First-principles data

1. RhAl (Pm-3m), Li migration by the vacancy mechanism, on Al's site, paired with a vacancy of Al: optB86b-vdW on r²SCAN geometries (remark: not checked against measurements; activation energies built on it missed their lab check) migration energy for three-dimensional diffusion 2.07 eV, E_saddle,max (solute hops) − E_min (solute–vacancy pair) 1.68 eV
2. tantalum aluminum carbide (Ta2AlC) (P6_3/mmc), diffusion of interstitial Au: RPBE on r²SCAN geometries (remark: not checked against measurements) barrier to migration parallel to the (001) plane 0.32 eV, Em (3D), upper bound 11.02 eV, formation energy of the highest transition state for Au migration, referenced to bulk Au 1.69 eV
3. diffusion of the pair of substitutional P and a vacancy on Cu sites along the (112)[1-10] symmetric tilt grain boundary in θ-CuAl2: GGA-PBEsol (remark: not checked against measurements; the defect's lowest form includes an antisite, and might come apart; a path might leave an antisite behind; a lower path may exist) migration barrier along [1-10] 1.80 eV, migration barrier along [11-1] 1.80 eV, minimum migration barrier over directions, relative to the bulk value 0.74 eV, migration barrier in the easiest direction minus the bulk's, plus the segregation energy 0.18 eV
4. tantalum nitride (Ta4N3) (I4/mmm), diffusion of interstitial Mo, vacancy-ordered rock-salt structure: r2SCAN meta-GGA (remark: not checked against measurements; the ideal crystal is unstable in this method; a lower path may be missing) migration energy for three-dimensional diffusion 2.55 eV, formation energy of the highest transition state for Mo migration, referenced to bulk Mo 10.92 eV
5. Ni (Fm-3m), Co migration by the vacancy mechanism, path: the lowest for long-range travel, on Ni's site, paired with a vacancy of Ni: RPBE barrier height for migration 1.08 eV
6. diffusion of the interstitial C along the coincidence interface of tetragonal MoSi2(110) with Ta-terminated WC-type TaN(0001), matched at 4:9 surface cells, rotated by 0.1°, TaN strained by 2.8% and 2.5%: r2SCAN meta-GGA (remark: this method missed its lab check; an idealized interface) migration barrier along [-111] 2.01 eV, Ea for in-plane migration perpendicular to [-111] 2.18 eV, minimum migration barrier over directions, relative to the bulk value 1.49 eV, migration barrier in the easiest direction minus the bulk's, plus the segregation energy -2.62 eV
7. niobium nitride (Nb2N) (P-31m), vacancy-assisted Ge migration, on the Nb sublattice, in a pair with one Nb vacancy: PBEsol on r²SCAN geometries (remark: not checked against measurements; activation energies built on it missed their lab check) barrier to migration parallel to the (001) plane 3.27 eV, Em (3D), upper bound 3.27 eV, E_saddle,max (solute hops) − E_min (solute–vacancy pair) 0.73 eV
8. Ta5N6 (P63/mcm), V migration by the interstitial mechanism: PBEsol on r²SCAN geometries (remark: not checked against measurements; a lower path may be missing; may be a little too low, as the path may rely on the cell's periodic images) barrier to migration parallel to the (001) plane 4.08 eV, Em (3D), upper bound 6.63 eV, formation energy of the highest transition state for V migration, referenced to bulk V 5.07 eV
9. nickel silicide (Ni2Si) (Pnma), vacancy-assisted Cu migration, at a Ni lattice site with a paired Ni vacancy, cell axes ordered b < a < c: optB86b-vdW on r²SCAN geometries (remark: not checked against measurements; activation energies built on it missed their lab check) migration energy along [010] 1.15 eV, upper limit of the migration energy within the (100) plane 1.24 eV, Em (3D), upper bound 1.37 eV, E_saddle,max (solute hops) − E_min (solute–vacancy pair) 1.15 eV
10. iridium oxide (IrO2) (P4_2/mnm), diffusion of interstitial Co: optB86b-vdW on r²SCAN geometries (remark: not checked against measurements) migration energy along [001] 0.37 eV, migration energy for three-dimensional diffusion 2.36 eV, formation energy of the highest transition state for Co migration, referenced to bulk Co 2.96 eV
11. IrAl (Pm-3m), Ge migration by the vacancy mechanism, on Ir's site, paired with a vacancy of Ir: r2SCAN meta-GGA (remark: not checked against measurements; the ideal crystal is unstable in this method; an upper bound; activation energies built on it missed their lab check) migration energy for three-dimensional diffusion 4.64 eV, E_saddle,max (solute hops) − E_min (solute–vacancy pair) 1.10 eV
12. diffusion of the pair of substitutional Cl and a vacancy on Co sites in bulk CoSi2: r2SCAN meta-GGA (remark: this method missed its lab check; a path might leave an antisite behind) migration energy (Em) 2.72 eV